DFT results

PBEsol run on Sn2SiGeSe8 [P-1, triclinic], under 1 GPa pressure finished: cell length a = 6.367 Å, b-axis lattice constant = 6.420 Å, lattice parameter c = 7.056 Å, density = 5.614 g/cm^3, mean distance to the closest neighbouring atom = 2.517 Å, d_min(Se–first shell) = 2.361 Å
PBE run on zinc sulphide (ZnS) [P3m1, trigonal], -1.2% equibiaxial strain in (0001) finished: cell length a = 3.804 Å, lattice parameter c = 50.69 Å, density = 4.076 g/cm^3, mean distance to the closest neighbouring atom = 2.342 Å, d_min(S–first shell) = 2.342 Å, maximum first-shell S–neighbour separation r_max = 2.358 Å [measured: unstrained ZnS (hexagonal, P63mc): density = 4.09 g/cm³]